{"compound": "Sc4NiPt2Zn", "space_group": "#166", "method": "r²SCAN", "reflectance (450 nm) [%]": 29, "reflectance (550 nm) [%]": 33, "reflectance (633 nm) [%]": 45, "reflectance (650 nm) [%]": 48}
{"compound": "TiSe2 (titanium(IV) selenide)", "space_group": "#186", "method": "r²SCAN+rVV10", "reflectance (450 nm) [%]": 29, "reflectance (550 nm) [%]": 31, "reflectance (633 nm) [%]": 48, "reflectance (650 nm) [%]": 50}
{"compound": "RbCd4As3", "space_group": "#166", "method": "r²SCAN+rVV10", "reflectance (450 nm) [%]": 40, "reflectance (550 nm) [%]": 31, "reflectance (633 nm) [%]": 34, "reflectance (650 nm) [%]": 35}
{"compound": "ErPdGa2", "space_group": "#63", "method": "r²SCAN", "reflectance (450 nm) [%]": 48, "reflectance (550 nm) [%]": 53, "reflectance (633 nm) [%]": 54, "reflectance (650 nm) [%]": 54}
{"compound": "Y5RuAu2", "space_group": "#55", "method": "r²SCAN", "reflectance (450 nm) [%]": 43, "reflectance (550 nm) [%]": 47, "reflectance (633 nm) [%]": 49, "reflectance (650 nm) [%]": 50}
{"compound": "MgPd2In", "space_group": "#63", "method": "r²SCAN", "reflectance (450 nm) [%]": 36, "reflectance (550 nm) [%]": 56, "reflectance (633 nm) [%]": 75, "reflectance (650 nm) [%]": 78}
{"compound": "SnGeS2", "space_group": "Pmm2", "method": "r²SCAN", "reflectance (450 nm) [%]": 52, "reflectance (550 nm) [%]": 49, "reflectance (633 nm) [%]": 47, "reflectance (650 nm) [%]": 46}
{"compound": "CaPt2In7", "space_group": "#139", "method": "r²SCAN", "reflectance (450 nm) [%]": 68, "reflectance (550 nm) [%]": 65, "reflectance (633 nm) [%]": 65, "reflectance (650 nm) [%]": 66}
{"compound": "Be (beryllium)", "space_group": "#229", "method": "r²SCAN", "reflectance (450 nm) [%]": 43, "reflectance (550 nm) [%]": 39, "reflectance (633 nm) [%]": 42, "reflectance (650 nm) [%]": 44}
{"compound": "Ca2YAgAu2In3", "space_group": "#38", "method": "r²SCAN", "reflectance (450 nm) [%]": 50, "reflectance (550 nm) [%]": 59, "reflectance (633 nm) [%]": 66, "reflectance (650 nm) [%]": 67}
{"compound": "CrNi9Ge2", "space_group": "#123", "method": "r²SCAN", "reflectance (450 nm) [%]": 59, "reflectance (550 nm) [%]": 64, "reflectance (633 nm) [%]": 68, "reflectance (650 nm) [%]": 69}
{"compound": "Y10C3Bi4", "space_group": "#139", "method": "r²SCAN+rVV10", "reflectance (450 nm) [%]": 36, "reflectance (550 nm) [%]": 27, "reflectance (633 nm) [%]": 29, "reflectance (650 nm) [%]": 30}
{"compound": "MgRh2P2", "space_group": "#139", "method": "r²SCAN", "reflectance (450 nm) [%]": 43, "reflectance (550 nm) [%]": 51, "reflectance (633 nm) [%]": 47, "reflectance (650 nm) [%]": 46}
{"compound": "Zn12Sn", "space_group": "#139", "method": "r²SCAN", "reflectance (450 nm) [%]": 87, "reflectance (550 nm) [%]": 86, "reflectance (633 nm) [%]": 86, "reflectance (650 nm) [%]": 86}
{"compound": "EuPt4Ag", "space_group": "#216", "method": "r²SCAN", "reflectance (450 nm) [%]": 52, "reflectance (550 nm) [%]": 55, "reflectance (633 nm) [%]": 64, "reflectance (650 nm) [%]": 65}
{"compound": "beta-niobium subnitride", "method": "r²SCAN", "reflectance (450 nm) [%]": 53, "reflectance (550 nm) [%]": 54, "reflectance (633 nm) [%]": 56, "reflectance (650 nm) [%]": 56}